DFT results

Task: estimate the SevenNet-0 (machine-learned potential) result for PdSr<sub>3</sub>Ba<sub>2</sub> [Immm].
Answer: energy of formation -0.27 eV/atom

Q: What does PBEsol give for the neutral point defect Y<sub>Ni</sub> (site 1 of 3) in AuNi<sub>4</sub>Y<sub>2</sub>As<sub>3</sub> [P-4m2] (30-atom cell)?
A: The density of states within about 0.4 eV of the Fermi level is 0.507 states/eV per atom.

Q: What does HSE06 give for the point defect Cl<sub>Se</sub> (site 2 of 3) in a sheet of Mo<sub>2</sub>SSe<sub>3</sub> (1 in 18)?
A: The calculated gap between filled and empty levels is 0.000 eV.

Task: estimate the r²SCAN result for Cd substituting for Y (site 1 of 3) in monoclinic Y2O3 [C2/m] (1 in 18) (remark: doubtful: the result may have an error that comes from the set-up or the analysis).
Answer: mean distance from the doped site to its 7 nearest neighbours 2.480 Å

Q: What does HSE06 give for Cu2ZnSiSSe3 [Cm]?
A: The lattice constant a is 7.700 Å, the lattice constant b is 7.766 Å, the lattice constant c is 6.709 Å, the density is 4.924 g/cm³, the mean distance to the nearest neighbour is 2.273 Å and the β of the conventional cell is 124.6 °.

Q: What does mBEEF give for the neutral point defect V<sub>Cu</sub> in IrCuGeS<sub>4</sub> [Imma] (28-atom cell, from the pure elements) (remark: doubtful: it includes the strain energy of another functional's geometry)?
A: The defect formation energy is 0.97 eV.

Task: estimate the HSE12s result for Sn<sub>3</sub>IrLa(100) [I4mm] (9.5 Å film).
Answer: work function 4.19 eV

Q: What does HSE06 give for PtHf<sub>2</sub>Ge<sub>2</sub> [C2/m] (remark: doubtful: it includes the strain energy of another functional's geometry)?
A: The energy of formation is -0.88 eV/atom.